First-principles data

Ga3Pt4SbSr2 [#115], neutral Pt-site vacancy (site 1 of 3), 30-site supercell, all Δμ = 0 relative to the elemental phases / HSE06 (remark: doubtful: it includes the strain energy of another functional's geometry) / formation energy 1.41 eV
Cd2SeTe5Zn4 [#156], neutral Cd-site vacancy (site 2 of 2), 36-site supercell, all Δμ = 0 relative to the elemental phases / PBEsol / formation energy 1.73 eV
AsGa5In2P6 [#1], neutral P-site vacancy (site 1 of 6), 42-site supercell, all Δμ = 0 relative to the elemental phases / PET-OMat-S (machine-learned potential) / formation energy 2.22 eV
Ag3Cu2La2 [#12], neutral La-site vacancy, 28-site supercell, all Δμ = 0 relative to the elemental phases / r²SCAN / formation energy 2.38 eV
MgPd6Ag5 [C2/m], neutral Pd vacancy (next to 7 Ag, 1 Mg and 4 Pd), 36-atom cell, from the pure elements / r2SCAN+D3(BJ) / formation energy 1.32 eV
Ge8SSe2Te5 [P1], neutral Te vacancy (site 3 of 5), 48-atom cell, from the pure elements / r²SCAN (remark: doubtful: it includes the strain energy of another functional's geometry) / formation energy 2.21 eV
C3HfTi2 [#139], neutral C-site vacancy (next to 4 Hf and 2 Ti), 30-site supercell, all Δμ = 0 relative to the elemental phases / PET-OMAD-S (machine-learned potential) / formation energy 0.92 eV
Pd3Ni3Ag2Sn4 [P2/m], neutral Pd vacancy (11-fold site), 24-atom cell, from the pure elements / r2SCAN+SOC (remark: doubtful: it includes the strain energy of another functional's geometry) / formation energy 0.53 eV
Ge4SSe3 [#7], neutral Ge-site vacancy (site 2 of 4), 32-site supercell, all Δμ = 0 relative to the elemental phases / r2SCAN+rVV10 / formation energy 1.27 eV
GeW3 [#223], neutral W-site vacancy, supercell of 32 atoms, under tungsten-rich conditions / PBEsol / formation energy 1.17 eV
Al3MoTi4 [#8], neutral antisite Ti on the Al sublattice (next to 3 Al, 2 Mo and 7 Ti), 32-site supercell, all Δμ = 0 relative to the elemental phases / r2SCAN+D3(BJ)-ATM / formation energy 0.76 eV
Rh2Sr3Zn [#167], neutral Zn-site vacancy, 24-site supercell, all Δμ = 0 relative to the elemental phases / optB88-vdW (remark: doubtful: it includes the strain energy of another functional's geometry) / formation energy 1.76 eV